{"formula": "CuAl2", "sg": "I4/mcm", "case": "free-standing 3.11 nm thick (110) film, 29 atomic layers, both faces Al-terminated and cut 1.35 Å above the next Al layer, with 4.9 F atoms/nm² adsorbed in an ordered layer on the top face, 300 K, current along [001]", "xc": "RPBE on rescaled r²SCAN geometries", "remark": "not checked against measurements", "ballistic conductance per unit width at E − EF = -0.2 eV [G₀/nm]": 27.1, "ballistic conductance per unit width at E − EF = -0.1 eV [G₀/nm]": 27.8, "ballistic conductance per unit width at E − EF = +0.1 eV [G₀/nm]": 27.8, "ballistic conductance per unit width at E − EF = +0.2 eV [G₀/nm]": 26.2}
{"formula": "amorphous In-Ga-Zn oxide (In:Ga:Zn = 1:1:4)", "case": "H atom (neighbours Zn at 1.60 Å (which has 3 O), Zn at 1.89 Å (4 O); nearest O at 2.78 and 2.78 Å) at an O vacancy holding one H (charge 0; as H on metal; the missing O was bonded to 1 Ga and 2 Zn; nearest metals Zn at 1.7 Å, Ga at 1.8 Å, Zn at 2.1 Å, Zn at 3.1 Å and Zn at 3.2 Å)", "xc": "HSE06 on r²SCAN geometries", "remark": "not checked against measurements; a learned potential made the glass; it may ionize in a larger cell; this form is never the stable one in HSE06", "¹H isotropic hyperfine coupling constant [MHz]": 136, "smallest-magnitude principal value of the ¹H hyperfine tensor [MHz]": 133, "intermediate-magnitude principal value of the ¹H hyperfine tensor [MHz]": 134, "¹H hyperfine interaction along the principal axis of strongest coupling [MHz]": 143}
{"formula": "amorphous oxide of In and Zn in the atomic ratio 1:3", "case": "O atom (bonded to 4 Zn; 3.97 Å from the defect) at interstitial H (charge +1; as a hydroxyl; nearest metals Zn at 2.3 Å, Zn at 2.4 Å, Zn at 2.5 Å, Zn at 2.8 Å and In at 3.3 Å)", "xc": "HSE06 on r²SCAN geometries", "remark": "such values missed their lab check; a learned potential made the glass; includes a lasting rearrangement of the glass", "¹⁷O quadrupolar coupling constant C_Q [MHz]": 2.57}
{"formula": "amorphous oxide of In and Ga in the atomic ratio 1:1", "case": "O atom (bonded to 2 In and 1 Ga; 2.63 Å from the defect) at an O vacancy with one H 3.2 Å away (charge -1; as H on metal; the missing O was bonded to 3 In and 1 Ga; the metals nearest to the vacant site are Ga at 1.7 Å, In at 1.8 Å, In at 2.5 Å, Ga at 3.6 Å and Ga at 3.7 Å)", "xc": "HSE06 on r²SCAN geometries", "remark": "such values missed their lab check; a learned potential made the glass; metals trap two of the electrons, and in HSE06 such forms are almost never as stable as charge +1", "¹⁷O quadrupolar coupling constant C_Q [MHz]": 5.74}
{"formula": "the reaction CH2CH* → C2H2* + H* on Si/Ti-terminated Ti5Si3(0001)", "xc": "harmonic transition-state theory on r²SCAN+rVV10//rev-vdW-DF2", "remark": "the same calculation in rev-vdW-DF2 missed its lab check on barriers; run without spin, with rev-vdW-DF2's change with spin added; the program warned about an electronic state; no saddle, as the path falls straight to the products", "300 °C reverse rate constant per site at unit coverages, log10(k/s⁻¹)": -4.7}
{"formula": "zinc blende AlN co-doped with 8.33% Be and 8.33% Sn on the cation sites", "case": "fully relaxed Al40Be4Sn4N48 supercell, one special quasi-random structure", "xc": "GGA-PBEsol", "remark": "not checked against measurements", "energy referenced to the wurtzite polymorph [meV per formula unit]": 19.4}
{"formula": "amorphous indium gallium zinc oxide with an atomic ratio of In:Ga:Zn = 2:1:2", "case": "O atom (bonded to 2 In and 1 Zn at 1.95 to 2.13 Å), defect-free quenched configuration #7", "xc": "r²SCAN with semicore states", "remark": "such values missed their lab check; a learned potential made the glass", "¹⁷O quadrupolar coupling constant C_Q [MHz]": 3.39}
{"formula": "a-Al2O3 on a-InGa3Zn2O8", "case": "Al atom (bonded to 5 O at 1.76 to 2.04 Å; 2.2 Å from the defect's centre; 2.5 Å into the amorphous Al2O3 from the interface) at an O vacancy (charge +2; 1.9 Å into the amorphous Al2O3 from the interface) in a stack", "xc": "r²SCAN ΔSCF on HSE06 geometries", "remark": "atoms' shifts narrowly missed their lab check; one small model of the interface; the frozen core made Al's shifts 12% off in test molecules", "change in the same atom's Al 2p binding energy on introducing the defect [eV]": 1.18}
{"formula": "monoclinic gallium sesquioxide", "case": "nearest-neighbor Li_{Ga}–S_{O} pair, net charge +2, Ga and O sites with coordination numbers 6 and 4 respectively, near-Cs geometry of C1 symmetry", "xc": "PBEsol at r²SCAN's lattice", "mean S–O distance (defect S to 2 O neighbours) [Å]": 1.599, "smallest bond length r(Li–O) at the defect centre [Å]": 1.776}
{"formula": "reaction Ru(chd)(CO)3* → Ru(cyclo[CH2CHCHCHCHCH])(CO)3* + H* on Al-terminated RuAl(100) precovered with 1.9 CH3CH(CH2)CH3 per nm²", "case": "1.61 nm² cell, chd: 1,3-cyclohexadiene", "xc": "harmonic transition-state theory on optB88-vdW//rev-vdW-DF2", "remark": "the same calculation in rev-vdW-DF2 missed its lab check on clean surfaces' barriers; any barrier to entering the layer is left out; may be too fast, as any rise to the separated fragments isn't counted", "log10 of the probability of reaction per impinging gas molecule at 300 °C, provided the layer does not block it": -0.5}
{"formula": "Si0.5Ge0.5(100)-(2×1), with one H on each dimer atom, then modified (added O: 1.6 per nm²)", "case": "recoil ejection of SiHO from the surface, kick along the outward normal to the group SiHO as a whole with ligands that it shared with its neighbours, which has 2 Si-Ge and 1 O-Si bonds to the surface and whose Si lies 1.36 Å below the highest atom, 1.22 nm² cell at 0 K", "xc": "r²SCAN molecular dynamics", "remark": "not checked against measurements; a weaker kick sends it skimming sideways, and might free it in the end; the threshold for a recoil of one of its atoms alone could be quite different", "minimum recoil energy for ejection [eV]": 10.0, "recoil-threshold to frozen-atom-removal energy ratio": 1.34}
{"formula": "F on N's site with added H near the interface of Si3N4 on the polar faces of GaN", "case": "Ga-face GaN(0001)/Si3N4, interface no. 1, 6.1 Å on the GaN side", "xc": "r2SCAN meta-GGA", "remark": "one site in one model; the same calculation in HSE06 missed its lab check", "ε(+3/+1) − E_VBM, GaN [eV]": 1.05}
{"formula": "Mg substituted for one Si atom 5.1 Å below the Si-terminated C49-TiSi2(021) surface", "case": "a < c < b setting", "xc": "RPBE on rescaled rev-vdW-DF2 geometries", "remark": "the same calculation in rev-vdW-DF2 missed its lab check on pure metals; the real surface would probably be partly covered by its own adatoms", "substitution energy of Mg for Si relative to bulk Mg and bulk Si [eV]": 1.14}
{"formula": "bare Mo(110)", "case": "Hf atom (bonded to 4 N) of intact adsorbed Hf(NEt2)4, coverage 0.65 per nm²", "xc": "r²SCAN on r²SCAN+rVV10 geometries", "net Bader charge of the hafnium atom in the ground state [e]": 2.16, "final-state Bader charge of Hf, including the core-hole charge [e]": 1.85, "Bader electrons gained by the adsorbate upon core-hole creation (overestimates the charge transfer)": 1.08}
{"formula": "the reaction HCOOH* → HCOO* + H* on Ru(0001) precovered with 1.3 cod per nm²", "case": "1.59 nm² cell, cod: 1,5-cyclooctadiene", "xc": "r²SCAN+rVV10//rev-vdW-DF2", "remark": "the same calculation in rev-vdW-DF2 missed its lab check on clean surfaces' barriers; any barrier to entering the layer is left out", "transition-state energy relative to the gas-phase reactant [eV]": -0.69}
{"formula": "zinc-blende indium monophosphide", "sg": "No. 216", "case": "nearest-neighbor Cd_{In}–O_{P} pair, ground-state structure at each charge state q", "xc": "r2SCAN meta-GGA", "minimum principal component of the elastic dipole tensor for q = 0 (positive = expansive) [eV]": -8.2, "second-largest principal component of the elastic dipole tensor for charge state 0 (positive if the defect expands the lattice) [eV]": -8.2, "elastic dipole tensor, max. principal value (q = 0, > 0 for expansion) [eV]": -4.0}
{"formula": "amorphous Al2O3 with 7.2 OH per nm²", "case": "surface O atom (bonded to 3 Al, and to Hf of the adsorbate; 1.8 Å below the adsorbate-free surface's top heavy atom) beside intact adsorbed Hf(OEt)4, coverage 0.45 per nm²", "xc": "HSE06 ΔSCF on r²SCAN+rVV10 geometries", "remark": "its lab check passed, but had no case like this; one small patch, and a learned potential made the glass; the surface is metastable, as it has a lower form; a bond of the surface opens", "EB(O 1s) (adsorbate-free surface E_vac = 0, calibrated to one experimental line) [eV]": 535.63, "ΔBE(O 1s) vs. the substrate peak [eV]": -0.36}
{"formula": "4H-carborundum", "case": "B_{Si}, site 2b, first shell 4 × C at 1.89 Å on average, in the dopant's best-case growth limit, with B at -0.16 eV and Si at -0.59 eV versus their elemental reference phases", "xc": "r²SCAN with HSE06 band edges", "remark": "not checked against measurements", "defect formation energy of the 0 charge state for EF at the valence band edge [eV]": 2.56}
{"formula": "amorphous oxide of Ga and Zn in the atomic ratio 2:1", "case": "O atom (bonded to 2 Ga and 1 Zn; 2.82 Å from the defect) at an O vacancy holding one H (charge +1; as H on metal; the missing O was bonded to 3 Ga; nearest metals Ga at 1.8 Å, Ga at 1.9 Å, Ga at 2.9 Å, Ga at 3.5 Å and Zn at 3.5 Å)", "xc": "LAK on r²SCAN geometries", "remark": "such values missed their lab check; a learned potential made the glass", "¹⁷O quadrupolar coupling constant C_Q [MHz]": 5.37}
{"formula": "cobalt metal (Co)", "sg": "No. 225", "case": "Ru_{Co}, periodic simulation cell of 108 sites", "xc": "r2SCAN meta-GGA", "magnetic moment on the Ru atom [Bohr magnetons]": 1.26}
{"formula": "dititanium nitride (Ti2N)", "sg": "No. 136", "case": "S_{i}, S on the N site with the host atom pushed off it, p(H2S) = p(H2) = 1 bar, assuming no compound formation", "xc": "RPBE on rescaled r²SCAN geometries", "remark": "not checked against measurements; the lowest interstitial has a host atom off its site, which may take a high barrier to reach; in the undisturbed crystal it would dissolve less, bind to vacancies more strongly and perhaps move faster", "log₁₀ ceq (dissolved S atoms per host atom, T = 100 °C)": -8.9, "log₁₀ ceq (dissolved S atoms per host atom, T = 400 °C)": -6.1, "log₁₀ ceq (dissolved S atoms per host atom, T = 800 °C)": -4.7}
{"formula": "interstitial Si near the interface of HfO2/SiO2 on Si(001)", "case": "2.6 Å into the amorphous SiO2 from interface 1, the upper (001) face of Si against SiO2, bonded to 2 O at charge +2, bonded to 1 O + 2 Si at charge -2, Fermi level at the VBM of Si, against Si", "xc": "HSE06 hybrid DFT", "remark": "one site in one model; includes a wider rearrangement of the stack; the defect moves or rebonds away from this site; not checked against measurements", "formation energy (q = 0) [eV]": 1.97, "formation energy (q = -1) [eV]": 3.25}
{"formula": "Mo3Al", "sg": "Pm-3n", "case": "Sc migration by the vacancy mechanism, on Mo's site, paired with a vacancy of Mo", "xc": "optB86b-vdW on r²SCAN geometries", "remark": "the same calculation in r2SCAN missed its lab check; an upper bound", "activation energy of diffusion at a fixed vacancy concentration [eV]": 3.06}
{"formula": "wurtzite AlN", "sg": "P63mc", "case": "Li on Al's site next to Si on Al's site, in its lowest form at each charge", "xc": "HSE06 hybrid DFT", "remark": "not checked against measurements", "minimum eigenvalue of the elastic dipole tensor P(q = -1), electron chemical potential at the VBM (positive for a defect that expands the host) [eV]": -7.7, "second-largest principal value of the elastic dipole tensor Pij at q = -1 with the Fermi level at the valence band edge (positive sign for expansion) [eV]": 2.6, "P_max(q = -1, EF = E_VBM), largest eigenvalue of the elastic dipole tensor (positive = expansion) [eV]": 4.5}
{"formula": "amorphous indium gallium zinc oxide with an atomic ratio of In:Ga:Zn = 2:1:3", "case": "O atom (bonded to 2 In and 1 Zn; 3.79 Å from the defect) at interstitial H (charge -1; as a hydroxyl; nearest metals Zn at 2.4 Å, Zn at 2.5 Å, Ga at 2.5 Å, In at 2.8 Å and Ga at 3.0 Å)", "xc": "HSE06 on r²SCAN geometries", "remark": "such values missed their lab check; a learned potential made the glass; metals trap two of the electrons, and in HSE06 such forms are almost never as stable as charge +1; includes a lasting rearrangement of the glass", "¹⁷O quadrupolar coupling constant C_Q [MHz]": 5.41}
{"formula": "amorphous indium gallium zinc oxide with an atomic ratio of In:Ga:Zn = 3:1:2", "case": "O atom (bonded to 1 In, 1 Ga and 1 Zn; 3.62 Å from the defect) at an O vacancy (charge +2; the missing O was bonded to 2 In and 1 Zn; nearest metals Zn at 2.2 Å, In at 2.3 Å, In at 2.4 Å, Zn at 2.7 Å and In at 3.0 Å)", "xc": "LAK on r²SCAN geometries", "remark": "such values missed their lab check; a learned potential made the glass; includes a lasting rearrangement of the glass", "¹⁷O quadrupolar coupling constant C_Q [MHz]": 4.86}
{"formula": "amorphous oxide of In and Zn in the atomic ratio 1:1", "case": "O atom (bonded to 3 In and 1 Zn; 3.84 Å from the defect) at interstitial H (charge -1; as a hydroxyl; nearest metals Zn at 2.5 Å, Zn at 2.5 Å, In at 2.6 Å, In at 2.9 Å and In at 3.1 Å)", "xc": "r2SCAN meta-GGA", "remark": "such values missed their lab check; a learned potential made the glass; it may ionize in a larger cell; metals trap two of the electrons, and in HSE06 such forms are almost never as stable as charge +1; includes a lasting rearrangement of the glass; the sign means little, as η is near 1", "¹⁷O quadrupolar coupling constant C_Q [MHz]": 1.98, "asymmetry parameter η of the electric field gradient tensor": 0.94}
{"formula": "wurtzite GaN", "sg": "P63mc", "case": "Al on Ga's site next to Mg on Ga's site, charge 0, spin 1/2, about C1 symmetry, nucleus: Ga with 4 N at 1.90 to 1.96 Å, 1.9 Å from the atom with the most spin", "xc": "HSE06 hybrid DFT", "remark": "may not be the lowest state of this charge; not fully relaxed; the cell is far too small for this state", "CQ(⁶⁹Ga) [MHz]": -12.6, "ηQ": 0.13, "spin-up minus spin-down electron count in the atom's Voronoi cell [electrons]": -0.002, "spin-up minus spin-down s occupation in the atom's PAW sphere [electrons]": -0.002, "local p-channel spin population (PAW-sphere projection) [electrons]": -0.002, "d-projected spin magnetization within the atom's PAW sphere [electrons]": 0.003}
{"formula": "Nb4N3", "sg": "No. 139", "case": "Mo diffusing by the vacancy mechanism, substitutional on the Nb site, paired with V_Nb", "xc": "optB86b-vdW on r²SCAN geometries", "remark": "the same calculation in r2SCAN missed its lab check", "activation energy of diffusion at a fixed vacancy concentration [eV]": 3.45}
{"formula": "monoclinic zirconium(IV) oxide", "case": "Au_{Zr}, net spin moment: 1 μB for charge +2, 0 μB for charge +1, metastable defect configuration for charge +1", "xc": "HISS", "remark": "the host also self-traps holes; such values missed their lab check", "E_abs for hole photoemission to the valence band from q = +2 (vertical) [eV]": 2.22}
{"formula": "elementary step CH2CHCHC* + * → CHCHCHC* + H* on Ni2Al3(10-11) with Al termination", "xc": "optB88-vdW//rev-vdW-DF2", "remark": "the same calculation in rev-vdW-DF2 missed its lab check", "activation energy from the adsorbed reactant [eV]": 0.88}
{"formula": "amorphous indium gallium zinc oxide with an atomic ratio of In:Ga:Zn = 1:2:1", "case": "O atom (bonded to 3 In and 1 Zn; 3.49 Å from the defect) at interstitial H (charge -1; as a hydroxyl; nearest metals Ga at 2.5 Å, In at 2.7 Å, In at 3.0 Å, Ga at 3.1 Å and Zn at 3.1 Å)", "xc": "HSE06 on r²SCAN geometries", "remark": "such values missed their lab check; a learned potential made the glass; it may ionize in a larger cell; metals trap two of the electrons, and in HSE06 such forms are almost never as stable as charge +1", "¹⁷O quadrupolar coupling constant C_Q [MHz]": 1.74}